Relaxed structures from a DFT study of a Si vacancy near the interface of ZrO2/SiO2 on Si(001)

They can include metastable forms and reference structures, such as a clean host or a free molecule. Learned potentials proposed many of the starting structures, and made any amorphous part.

A periodic cell (H4O130Si121Zr33, charge +3, net moment 1 μB), relaxed in r2SCAN:
288
Lattice="10.8885 0 0 0 10.8885 0 1.0815 -0.3679 38.1182" pbc="T T T"
O 3.017 8.291 -0.001
O 2.858 2.762 0.245
Si 4.042 3.877 0.271
O 8.326 8.145 0.304
Si 9.471 9.291 0.257
Si 1.59 1.759 0.42
Si 2.014 7.062 0.355
Si 4.111 9.428 0.419
Si 7.533 1.828 0.541
Si 7.217 6.98 0.5
Si 9.207 3.616 0.6
Si 0.256 8.166 1.582
Si 2.834 0.087 1.652
Si 8.496 0.054 1.738
Si 5.697 2.801 1.683
Si 3.039 5.485 1.749
Si 5.638 8.218 1.749
Si 8.335 5.397 1.838
Si 0.103 2.791 1.886
Si 4.275 1.42 3.009
Si 9.816 6.808 3.032
Si 1.535 9.559 3.021
Si 7.04 9.59 3.04
Si 1.578 4.181 3.088
Si 4.35 6.835 3.136
Si 9.788 1.323 3.22
Si 6.941 4.12 3.187
Si 5.658 0.052 4.398
Si 2.934 2.79 4.443
Si 2.911 8.204 4.403
Si 8.416 8.203 4.382
Si 0.261 -0.025 4.523
Si 8.362 2.729 4.482
Si 0.254 5.498 4.502
Si 5.637 5.484 4.546
Si 1.606 1.402 5.82
Si 6.984 1.378 5.81
Si 9.751 4.109 5.813
Si 7.071 6.817 5.813
Si 9.733 9.519 5.815
Si 4.247 9.58 5.772
Si 4.269 4.158 5.892
Si 1.616 6.883 5.859
Si 5.798 8.352 7.018
Si 8.36 0.01 7.136
Si 2.942 0.045 7.199
Si 5.631 2.731 7.172
Si 0.23 2.756 7.175
Si 8.404 5.46 7.203
Si 11.074 8.173 7.19
Si 2.952 5.552 7.278
Si 9.719 1.371 8.504
Si 6.994 4.087 8.507
Si 1.567 9.526 8.506
Si 4.306 1.391 8.562
Si 1.58 4.147 8.558
Si 9.745 6.814 8.573
Si 7.029 9.559 8.581
Si 5.669 0.032 9.914
Si 11.041 -0.029 9.879
Si 8.337 2.694 9.913
Si 2.937 2.773 9.887
Si 5.667 5.37 9.94
Si 11.072 5.434 9.934
Si 2.912 8.146 9.853
Si 8.367 8.162 9.924
Si 1.544 1.363 11.113
Si 9.668 4.068 11.243
Si 1.588 6.792 11.237
Si 6.947 6.823 11.243
Si 4.357 9.464 11.184
Si 7.014 1.345 11.335
Si 4.282 4.09 11.323
Si 9.694 9.529 11.309
Si 2.931 0.026 12.416
Si 11.048 2.638 12.495
Si 8.297 5.417 12.622
Si 11.101 8.164 12.613
Si 5.669 2.705 12.714
Si 2.95 5.508 12.662
Si 5.66 8.166 12.688
Si 8.312 -0.056 12.75
Si 1.512 4.035 13.759
Si 1.652 9.578 13.789
Si 4.248 1.265 13.942
Si 9.703 6.799 13.943
Si 9.766 1.303 13.973
Si 6.979 4.096 14.092
Si 4.233 6.908 14.097
Si 6.985 9.469 14.208
Si 2.604 2.501 15.115
Si 10.913 5.176 15.121
Si 0.535 0.157 15.223
Si 8.708 2.935 15.262
Si 3.26 8.758 15.286
Si 5.08 10.392 15.294
Si 5.819 5.75 15.385
Si 8.235 7.832 15.515
O 1.537 1.377 15.618
O 9.823 4.068 15.684
O 7.055 6.741 15.759
H 0.806 5.845 16.179
O 3.059 3.306 16.431
O 8.165 2.154 16.569
O 11.188 10.206 16.592
H 5.365 -0.025 16.677
O 2.466 8.62 16.72
O 5.066 5.436 16.774
O 8.914 8.08 16.971
Si 1.268 9.333 17.603
O 6.492 3.602 17.843
Si 2.578 3.362 17.999
O 10.015 5.893 17.982
Si 7.844 2.73 18.073
O 1.061 3.979 18.064
Si 5.305 4.652 18.181
Si 9.77 7.475 18.249
O 11.212 8.209 18.252
O 9.232 3.462 18.507
O 2.644 1.867 18.567
O 3.824 4.177 18.663
Si 10.502 4.491 18.684
O 1.963 10.246 18.718
O 7.377 1.556 19.04
O 5.931 5.576 19.336
Si 2.062 0.746 19.574
O 8.975 7.725 19.646
O 0.566 1.251 19.94
O 6.627 10.107 20.012
O 10.744 4.761 20.236
Si 7.511 0.562 20.31
O 9.113 0.276 20.422
O 2.96 0.564 20.888
Si 6.39 5.21 20.861
Si 10.366 1.025 21.099
O 7.843 4.556 21.075
Si 9.197 8.014 21.248
Zr 5.963 8.837 21.377
O 5.311 4.156 21.487
O 10.411 8.954 21.527
O 6.375 6.68 21.553
O 7.089 1.207 21.715
O 3.275 5.746 21.729
O 10.016 2.42 21.907
Zr 9.728 4.474 21.876
O 4.117 8.231 21.934
O 9.328 6.614 22.107
O 7.87 8.623 22.063
O 2.885 3.131 22.197
O 1.531 7.644 22.229
Si 3.919 4.356 22.257
O 10.987 0.267 22.393
Si 3.01 7.165 22.448
O 5.314 10.334 22.642
Zr 3.186 1.019 22.826
O 11.312 4.816 23.19
Zr 0.67 9.207 23.165
O 2.553 9.951 23.346
Zr 7.589 6.659 23.397
Zr 6.591 0.861 23.625
O 4.908 1.977 23.684
O 1.61 1.796 23.788
O 3.871 4.583 23.911
O 6.477 5.03 23.915
Zr 10.429 1.528 24.037
O 8.868 4.876 23.98
O 8.416 2.009 24.077
O 3.339 7.193 24.117
O 5.881 7.639 24.101
Zr 1.862 3.819 24.212
Zr 4.415 9.205 24.22
Zr 10.433 6.016 24.819
O 11.463 7.828 24.757
O 10.643 10.601 24.832
O 8.735 7.465 24.859
O 6.24 10.146 24.962
Zr 7.529 3.63 25.132
Zr 5.031 5.944 25.078
O 3.718 0.312 25.156
O 10.992 3.092 25.319
O 6.6 1.678 25.647
O 1.388 5.462 25.553
Zr 4.548 2.217 25.833
O 2.713 3.021 25.977
O 5.599 4.022 26.043
Zr 2.133 7.306 26.12
O 3.723 8.746 26.13
O 6.705 6.276 26.432
O 3.76 6.02 26.634
O 8.595 9.77 26.614
O 9.781 5.993 26.701
Zr 6.796 -0.233 26.859
Zr 8.299 7.596 26.875
Zr 10.514 10.413 26.9
O 1.475 0.791 26.999
O 8.004 3.746 27.044
O 1.288 9.126 26.994
Zr 3.035 10.464 27.012
O 9.93 1.468 27.134
Zr 0.936 2.742 27.224
O 4.721 0.874 27.464
O 6.491 8.817 27.692
Zr 6.502 4.91 28.013
O 9.985 7.96 28.122
O 1.855 6.84 28.183
O 7.28 1.117 28.324
O 10.401 3.927 28.333
O 2.258 3.747 28.448
Zr 8.902 2.48 28.542
O 4.908 3.643 28.578
Zr 3.353 5.465 28.625
O 8.03 6.186 28.68
Zr 9.969 5.88 28.872
O 5.207 6.381 28.996
O 2.82 9.643 28.992
O 10.62 10.342 29.027
Zr 0.85 8.527 29.115
Zr 5.609 1.857 29.349
O 0.868 1.88 29.54
Zr 5.793 8.319 29.541
O 7.299 3.455 29.565
O 5.403 10.478 29.823
O 3.718 1.49 30.047
O 11.036 6.988 30.289
Zr 2.337 2.954 30.359
O 9.229 1.848 30.469
O 2.854 5.117 30.532
O 7.406 8.214 30.565
Zr 3.58 10.338 30.672
Zr 10.883 0.487 30.76
O 9.554 4.641 30.935
O 0.998 9.386 31.045
O 4.44 8.467 31.096
O 5.859 2.47 31.432
Zr 7.925 3.236 31.567
O 1.953 0.892 31.807
O 1.063 3.684 31.877
Si 7.709 8.424 32.134
O 3.534 3.399 32.237
Si 10.588 4.511 32.154
O 7.084 4.938 32.282
Zr 11.169 7.902 32.297
O 9.173 7.884 32.44
O 9.879 0.057 32.484
O 2.422 7.227 32.46
O 7.434 9.968 32.523
Zr 2.53 5.192 32.63
Si 4.842 2.6 32.691
O 11.229 5.839 32.804
O 7.832 1.725 32.877
O 3.205 9.856 32.911
O 6.519 7.595 32.966
Si 8.408 0.244 33.117
O 4.258 1.148 33.144
Si 2.751 0.495 33.18
O 4.743 5.943 33.187
Zr 4.091 7.982 33.15
O 9.789 3.611 33.294
Si 6.388 5.947 33.292
O 5.448 3.324 34.04
O 11.231 8.718 34.147
O 1.932 0.796 34.519
O 2.403 5.203 34.629
O 7.202 5.841 34.721
O 8.276 0.061 34.758
Si 9.999 3.453 34.925
O 3.421 7.627 35.051
O 11.516 2.9 35.324
O 8.818 2.522 35.506
Si 5.122 2.8 35.543
O 9.659 4.917 35.527
O 9.271 7.477 35.496
Si 1.963 1.97 35.627
O 3.498 2.55 35.59
Si 2.439 6.464 35.62
Si 10.774 8.138 35.553
Si 7.826 1.255 35.731
Si 8.503 6.061 35.658
O 6.214 1.59 35.751
O 11.838 7.006 36.013
O 5.447 3.811 36.817
O 10.804 9.243 36.81
O 1.866 1.282 37.12
O 2.886 5.881 37.108
O 7.885 5.995 37.188
O 8.152 0.783 37.26
H 5.828 9.639 37.33
H 10.822 3.719 37.428

A periodic cell (H4O130Si121Zr33, net moment 2 μB), relaxed in r2SCAN:
288
Lattice="10.8885 0 0 0 10.8885 0 1.0815 -0.3679 38.1182" pbc="T T T"
O 2.859 2.741 0.162
O 8.322 8.125 0.224
Si 4.038 3.866 0.305
Si 9.465 9.281 0.297
Si 1.597 1.743 0.437
Si 2.006 7.053 0.406
Si 4.105 9.393 0.445
Si 7.205 6.983 0.523
Si 7.516 1.81 0.592
Si 9.188 3.59 0.631
Si 2.829 0.062 1.638
Si 0.247 8.157 1.572
Si 8.487 0.033 1.744
Si 5.679 2.794 1.675
Si 3.032 5.467 1.75
Si 8.313 5.395 1.825
Si 5.638 8.207 1.773
Si 0.107 2.772 1.879
Si 4.274 1.394 3
Si 9.79 6.804 3.027
Si 1.533 9.541 3.027
Si 1.563 4.163 3.103
Si 7.039 9.586 3.077
Si 9.787 1.307 3.224
Si 6.928 4.115 3.186
Si 4.345 6.813 3.154
Si 5.634 0.045 4.409
Si 2.932 2.75 4.414
Si 2.915 8.198 4.415
Si 8.408 8.177 4.399
Si 0.26 -0.042 4.524
Si 8.351 2.719 4.472
Si 0.218 5.497 4.475
Si 5.644 5.477 4.565
Si 1.608 1.377 5.826
Si 6.981 1.379 5.817
Si 4.245 4.111 5.847
Si 9.729 4.103 5.815
Si 1.584 6.849 5.819
Si 7.049 6.852 5.836
Si 9.74 9.507 5.829
Si 4.291 9.551 5.786
Si 8.359 0.003 7.143
Si 2.961 0.014 7.191
Si 0.217 2.739 7.166
Si 5.629 2.75 7.172
Si 2.916 5.496 7.189
Si 8.378 5.468 7.199
Si 0.215 8.159 7.192
Si 5.672 8.223 7.152
Si 9.716 1.365 8.493
Si 1.572 4.13 8.516
Si 6.904 4.184 8.531
Si 1.665 9.438 8.524
Si 7.023 9.548 8.529
Si 4.315 1.386 8.556
Si 9.746 6.814 8.57
Si 11.09 -0.054 9.849
Si 3.111 8.01 9.842
Si 5.694 0.024 9.898
Si 8.312 2.743 9.881
Si 2.953 2.794 9.866
Si 11.102 5.444 9.913
Si 5.487 5.598 9.875
Si 8.361 8.179 9.907
Si 1.566 1.371 11.091
Si 9.68 4.088 11.22
Si 1.625 6.806 11.228
Si 6.955 6.823 11.237
Si 4.371 9.486 11.2
Si 7.023 1.363 11.313
Si 4.308 4.134 11.294
Si 9.713 9.533 11.288
Si 2.959 0.052 12.407
Si 11.059 2.647 12.461
Si 8.32 5.452 12.595
Si 11.124 8.167 12.591
Si 8.335 -0.037 12.727
Si 5.673 2.733 12.679
Si 2.953 5.5 12.662
Si 5.696 8.191 12.685
Si 1.514 4.029 13.758
Si 1.668 9.596 13.774
Si 4.268 1.299 13.933
Si 9.724 6.814 13.94
Si 9.785 1.325 13.962
Si 7.003 4.116 14.06
Si 4.255 6.918 14.083
Si 7.008 9.494 14.203
Si 2.618 2.502 15.1
Si 10.919 5.182 15.102
Si 0.556 0.174 15.198
Si 8.72 2.965 15.229
Si 3.281 8.771 15.257
Si 5.091 10.41 15.274
Si 5.851 5.767 15.352
Si 8.247 7.848 15.493
O 1.569 1.373 15.655
O 9.825 4.09 15.719
O 7.069 6.761 15.797
H 0.815 5.826 16.179
O 3.072 3.307 16.439
O 8.171 2.191 16.561
O 11.193 10.23 16.592
H 5.348 -0.023 16.671
O 2.488 8.641 16.72
O 5.115 5.415 16.764
O 8.919 8.097 16.98
Si 1.282 9.352 17.568
O 6.485 3.569 17.942
Si 2.593 3.378 17.985
O 10.028 5.916 18.025
Si 7.865 2.729 18.058
O 1.072 3.984 18.092
Si 5.312 4.659 18.169
Si 9.785 7.507 18.231
O 11.227 8.24 18.265
O 9.236 3.477 18.541
O 2.663 1.899 18.61
O 3.826 4.207 18.669
Si 10.511 4.502 18.675
O 1.967 10.259 18.718
O 7.46 1.524 19.028
O 5.927 5.59 19.344
Si 2.062 0.753 19.559
O 9 7.752 19.658
O 11.45 1.254 19.946
O 6.641 10.111 20.034
O 10.75 4.753 20.247
Si 7.53 0.568 20.315
O 9.119 0.253 20.507
O 2.943 0.566 20.898
Si 6.383 5.209 20.855
Si 10.389 1.024 21.12
O 7.837 4.565 21.11
Si 9.202 8.014 21.254
Zr 5.97 8.826 21.366
O 5.307 4.156 21.497
O 6.364 6.673 21.569
O 10.396 8.963 21.593
O 7.072 1.233 21.707
O 3.271 5.752 21.744
O 10.03 2.415 21.938
Zr 9.736 4.475 21.864
O 4.122 8.235 21.962
O 9.335 6.612 22.116
O 7.863 8.608 22.072
O 2.874 3.138 22.208
Si 3.915 4.358 22.262
O 1.534 7.649 22.251
O 11.044 0.281 22.408
Si 3.012 7.169 22.465
O 5.333 10.323 22.643
Zr 3.175 1.02 22.819
O 11.312 4.815 23.206
Zr 0.678 9.216 23.193
Zr 7.592 6.646 23.394
O 2.568 9.952 23.366
Zr 6.591 0.866 23.613
O 4.902 1.97 23.682
O 1.624 1.802 23.819
O 3.874 4.582 23.919
O 6.477 5.022 23.925
Zr 10.439 1.535 24.048
O 8.87 4.877 24
O 8.421 2.002 24.085
O 3.343 7.191 24.133
O 5.888 7.63 24.12
Zr 1.865 3.824 24.227
Zr 4.43 9.204 24.225
Zr 10.433 6.019 24.827
O 11.466 7.833 24.779
O 10.643 10.603 24.841
O 8.733 7.463 24.865
O 6.251 10.149 24.963
Zr 7.532 3.628 25.139
Zr 5.036 5.941 25.09
O 3.731 0.309 25.176
O 10.995 3.091 25.336
O 6.599 1.681 25.645
O 1.39 5.466 25.564
Zr 4.548 2.211 25.836
O 2.72 3.026 25.993
O 5.603 4.019 26.053
Zr 2.141 7.306 26.137
O 3.73 8.747 26.141
O 6.709 6.277 26.442
O 3.765 6.018 26.642
O 8.6 9.771 26.622
O 9.786 6 26.709
Zr 6.802 -0.225 26.863
Zr 8.303 7.596 26.883
Zr 10.52 10.411 26.918
O 1.482 0.788 27.001
O 8.011 3.751 27.047
O 1.298 9.128 27.008
Zr 3.044 10.462 27.03
O 9.934 1.466 27.146
Zr 0.945 2.739 27.247
O 4.729 0.879 27.472
O 6.484 8.832 27.697
Zr 6.509 4.911 28.026
O 9.99 7.968 28.129
O 1.874 6.85 28.195
O 7.286 1.127 28.325
O 10.407 3.934 28.334
O 2.264 3.753 28.456
Zr 8.91 2.485 28.558
O 4.915 3.657 28.591
Zr 3.366 5.465 28.647
O 8.035 6.194 28.685
Zr 9.974 5.884 28.892
O 5.217 6.389 29.001
O 2.827 9.658 29.011
O 10.624 10.347 29.034
Zr 0.854 8.529 29.138
Zr 5.616 1.865 29.369
O 0.872 1.886 29.531
O 7.31 3.464 29.567
Zr 5.785 8.332 29.554
O 5.418 10.503 29.841
O 3.719 1.503 30.038
O 11.05 6.983 30.285
Zr 2.336 2.963 30.375
O 9.242 1.859 30.469
O 2.863 5.115 30.536
O 7.402 8.218 30.562
Zr 3.594 10.355 30.695
Zr 10.889 0.492 30.776
O 9.56 4.658 30.925
O 4.44 8.483 31.093
O 0.982 9.39 31.057
O 5.851 2.498 31.43
Zr 7.926 3.253 31.589
O 1.952 0.899 31.798
O 1.055 3.689 31.876
Si 7.709 8.422 32.136
O 3.525 3.397 32.244
Si 10.582 4.52 32.159
O 7.074 4.956 32.263
Zr 11.175 7.914 32.345
O 9.175 7.879 32.412
O 9.874 0.07 32.482
O 2.423 7.229 32.458
O 7.443 9.967 32.514
Si 4.84 2.607 32.706
Zr 2.529 5.193 32.666
O 7.819 1.717 32.84
O 11.229 5.845 32.806
O 3.187 9.857 32.902
O 6.516 7.6 32.962
Si 8.402 0.248 33.13
O 4.262 1.131 33.09
Si 2.744 0.502 33.184
O 4.74 5.95 33.18
Zr 4.08 7.983 33.187
O 9.765 3.622 33.278
Si 6.387 5.95 33.301
O 5.447 3.321 34.044
O 11.202 8.741 34.154
O 1.92 0.802 34.507
O 2.415 5.218 34.632
O 7.2 5.838 34.71
O 8.257 0.072 34.753
Si 9.986 3.456 34.934
O 3.405 7.624 35.039
O 11.509 2.9 35.28
O 8.791 2.521 35.458
O 3.487 2.555 35.528
O 9.644 4.927 35.503
O 9.254 7.482 35.451
Si 1.956 1.97 35.642
Si 5.115 2.808 35.573
Si 10.748 8.155 35.582
O 6.201 1.581 35.726
Si 8.489 6.071 35.684
Si 2.426 6.464 35.662
Si 7.814 1.255 35.763
O 11.811 6.996 35.954
O 5.44 3.816 36.817
O 10.801 9.242 36.819
O 1.868 1.275 37.105
O 2.859 5.888 37.12
O 7.861 6.008 37.181
O 8.162 0.793 37.263
H 10.757 3.646 37.422
H 5.833 9.597 37.351
O 4.11 7.884 38.086

A periodic cell (H4O130Si121Zr33), relaxed in r2SCAN:
288
Lattice="10.8885 0 0 0 10.8885 0 1.0815 -0.3679 38.1182" pbc="T T T"
O 3.002 8.253 0.036
O 2.846 2.731 0.192
Si 4.025 3.854 0.337
O 8.304 8.118 0.257
Si 9.449 9.272 0.328
Si 1.984 7.039 0.443
Si 1.583 1.735 0.466
Si 4.089 9.392 0.499
Si 7.498 1.8 0.629
Si 7.191 6.973 0.553
Si 9.17 3.582 0.678
Si 0.228 8.149 1.611
Si 2.816 0.069 1.695
Si 5.657 2.781 1.718
Si 8.464 0.017 1.782
Si 3.007 5.443 1.79
Si 5.62 8.189 1.81
Si 0.094 2.758 1.916
Si 8.296 5.392 1.868
Si 4.252 1.407 3.079
Si 9.778 6.795 3.075
Si 1.524 9.531 3.064
Si 7.01 9.572 3.123
Si 1.552 4.127 3.169
Si 6.905 4.109 3.222
Si 4.314 6.801 3.189
Si 9.775 1.288 3.255
Si 8.388 8.167 4.444
Si 5.596 0.025 4.465
Si 2.914 2.739 4.547
Si 8.335 2.706 4.491
Si 0.217 5.488 4.52
Si 2.897 8.188 4.463
Si 5.609 5.467 4.6
Si 0.256 10.834 4.56
Si 6.954 1.378 5.833
Si 9.728 4.076 5.827
Si 1.599 1.288 5.945
Si 7.026 6.827 5.861
Si 1.564 6.852 5.88
Si 4.257 9.534 5.863
Si 9.73 9.508 5.854
Si 4.222 4.167 5.962
Si 8.373 0.03 7.143
Si 0.227 2.74 7.202
Si 5.589 2.717 7.205
Si 8.342 5.414 7.19
Si 11.041 8.127 7.242
Si 5.678 8.223 7.22
Si 2.94 5.649 7.367
Si 2.888 10.731 7.388
Si 9.714 1.37 8.516
Si 6.959 4.075 8.54
Si 7.064 9.585 8.533
Si 4.279 1.337 8.583
Si 1.559 4.159 8.556
Si 9.665 6.767 8.559
Si 4.344 7.093 8.807
Si 1.479 9.244 8.814
Si 11.002 -0.057 9.897
Si 5.7 0.011 9.902
Si 8.328 2.707 9.909
Si 2.936 2.782 9.87
Si 5.658 5.481 9.931
Si 11.044 5.459 9.916
Si 8.347 8.172 9.918
Si 1.494 7.082 10.948
Si 4.397 9.257 10.92
Si 1.566 1.327 11.079
Si 9.688 4.06 11.238
Si 6.982 1.381 11.319
Si 4.277 4.147 11.285
Si 7.033 6.78 11.296
Si 9.625 9.563 11.332
Si 2.983 10.76 12.219
Si 2.901 5.692 12.433
Si 11.089 2.633 12.453
Si 8.353 5.413 12.642
Si 5.684 8.175 12.617
Si 11.059 8.184 12.573
Si 8.263 -0.007 12.735
Si 5.621 2.746 12.679
Si 1.539 4.141 13.626
Si 1.663 9.591 13.716
Si 4.213 1.213 13.8
Si 9.764 1.325 13.926
Si 9.724 6.813 13.96
Si 4.22 6.925 14.003
Si 6.985 4.091 14.08
Si 6.967 9.498 14.177
Si 2.614 2.541 14.969
Si 0.558 0.203 15.124
Si 10.948 5.186 15.076
Si 8.735 2.954 15.223
Si 3.261 8.762 15.21
Si 5.047 10.408 15.227
Si 5.808 5.766 15.307
O 1.495 1.482 15.522
Si 8.211 7.853 15.468
O 9.86 4.076 15.678
O 7.008 6.787 15.74
H 0.866 5.782 16.162
O 3.072 3.298 16.342
O 11.242 10.279 16.539
H 5.287 0.02 16.612
O 8.223 2.168 16.565
O 5.082 5.443 16.732
O 2.482 8.634 16.682
O 8.869 8.084 16.967
Si 1.286 9.365 17.524
O 6.532 3.619 17.85
Si 2.604 3.353 17.898
Si 7.886 2.749 18.039
O 10.048 5.924 17.997
O 1.094 3.984 18.052
Si 5.321 4.66 18.118
Si 9.773 7.512 18.199
O 11.2 8.27 18.203
O 2.651 1.867 18.511
O 9.26 3.487 18.526
O 3.848 4.15 18.601
Si 10.538 4.51 18.646
O 1.962 10.243 18.704
O 7.428 1.59 19.045
O 5.911 5.575 19.32
Si 2.07 0.755 19.515
O 9.009 7.752 19.64
O 0.581 1.271 19.927
O 6.646 10.139 20.021
O 10.773 4.762 20.221
Si 7.535 0.596 20.303
O 9.13 0.283 20.457
Si 6.382 5.218 20.831
O 2.964 0.598 20.853
Si 10.397 1.043 21.091
O 7.842 4.583 21.085
Si 9.206 8.022 21.235
Zr 5.974 8.847 21.349
O 5.313 4.168 21.492
O 6.363 6.685 21.541
O 10.396 8.976 21.578
O 7.098 1.235 21.714
O 3.279 5.769 21.735
Zr 9.746 4.492 21.834
O 10.034 2.431 21.914
O 4.128 8.252 21.955
O 9.34 6.624 22.103
O 7.865 8.616 22.051
O 2.88 3.156 22.194
O 1.54 7.667 22.239
Si 3.921 4.375 22.254
O 11.041 0.294 22.384
Si 3.018 7.185 22.456
O 5.338 10.337 22.635
Zr 3.18 1.038 22.781
O 11.311 4.822 23.192
Zr 0.681 9.232 23.177
O 2.572 9.977 23.343
Zr 7.588 6.653 23.376
Zr 6.596 0.875 23.613
O 4.9 1.974 23.674
O 1.63 1.814 23.796
O 3.875 4.596 23.911
O 6.477 5.034 23.923
Zr 10.443 1.551 24.025
O 8.869 4.887 23.985
O 8.426 2.016 24.084
O 3.343 7.208 24.125
O 5.888 7.639 24.11
Zr 1.868 3.834 24.218
Zr 4.43 9.22 24.218
Zr 10.43 6.034 24.811
O 11.464 7.849 24.766
O 10.65 10.625 24.832
O 8.725 7.469 24.853
O 6.253 10.158 24.961
Zr 7.535 3.641 25.137
Zr 5.036 5.954 25.089
O 3.734 0.312 25.182
O 11.001 3.094 25.328
O 1.386 5.479 25.55
O 6.599 1.692 25.639
Zr 4.547 2.216 25.829
O 2.72 3.038 25.985
O 5.602 4.029 26.051
Zr 2.137 7.316 26.133
O 3.728 8.754 26.135
O 6.704 6.291 26.445
O 3.759 6.027 26.639
O 8.607 9.782 26.618
O 9.786 6.014 26.697
Zr 6.808 -0.213 26.862
Zr 8.306 7.604 26.875
Zr 10.527 10.429 26.911
O 1.49 0.8 27.007
O 8.009 3.761 27.048
O 1.298 9.138 27.008
Zr 3.049 10.468 27.032
O 9.94 1.48 27.156
Zr 0.946 2.751 27.241
O 4.731 0.892 27.474
O 6.488 8.849 27.703
Zr 6.508 4.921 28.026
O 9.989 7.972 28.13
O 1.865 6.855 28.191
O 7.286 1.139 28.325
O 10.408 3.947 28.334
O 2.265 3.758 28.456
Zr 8.911 2.498 28.564
O 4.916 3.669 28.597
Zr 3.362 5.475 28.648
O 8.037 6.201 28.683
Zr 9.977 5.898 28.89
O 5.214 6.403 29.001
O 2.829 9.662 29.016
O 10.627 10.355 29.033
Zr 0.851 8.539 29.14
Zr 5.615 1.875 29.374
O 0.869 1.897 29.545
O 7.309 3.474 29.575
Zr 5.785 8.344 29.56
O 5.416 10.514 29.847
O 3.718 1.514 30.045
O 11.046 6.994 30.291
Zr 2.335 2.974 30.381
O 9.237 1.862 30.474
O 2.858 5.126 30.54
O 7.397 8.226 30.576
Zr 3.591 10.364 30.703
Zr 10.887 0.5 30.781
O 9.562 4.658 30.94
O 4.444 8.495 31.106
O 0.98 9.399 31.063
O 5.852 2.504 31.444
Zr 7.926 3.259 31.598
O 1.951 0.907 31.808
O 1.06 3.698 31.89
Si 7.709 8.43 32.149
Si 10.584 4.526 32.175
O 3.531 3.411 32.25
O 7.077 4.959 32.285
O 9.176 7.888 32.422
Zr 11.174 7.924 32.357
O 9.877 0.078 32.493
O 2.425 7.239 32.471
O 7.446 9.976 32.53
Si 4.841 2.616 32.72
Zr 2.531 5.203 32.677
O 11.231 5.855 32.815
O 7.825 1.727 32.854
O 3.185 9.866 32.914
O 6.52 7.607 32.98
Si 8.406 0.257 33.145
O 4.257 1.142 33.105
Si 2.741 0.511 33.196
O 4.742 5.96 33.194
Zr 4.081 7.993 33.201
O 9.774 3.629 33.3
Si 6.389 5.957 33.319
O 5.441 3.326 34.066
O 11.194 8.74 34.175
O 1.918 0.809 34.521
O 2.418 5.228 34.645
O 7.197 5.844 34.733
O 8.264 0.081 34.77
Si 9.989 3.461 34.956
O 3.409 7.632 35.056
O 11.511 2.904 35.31
O 8.795 2.526 35.48
O 9.644 4.93 35.527
O 9.25 7.482 35.479
O 3.486 2.552 35.555
Si 5.114 2.808 35.595
Si 10.745 8.155 35.605
O 6.204 1.584 35.743
Si 1.955 1.968 35.666
Si 8.486 6.07 35.709
Si 2.431 6.471 35.681
Si 7.818 1.259 35.785
O 11.815 7 35.974
O 5.434 3.805 36.851
O 10.792 9.234 36.851
O 1.863 1.268 37.128
O 2.862 5.896 37.141
O 7.857 6 37.207
O 8.159 0.8 37.288
H 5.808 9.59 37.398
H 10.732 3.635 37.464
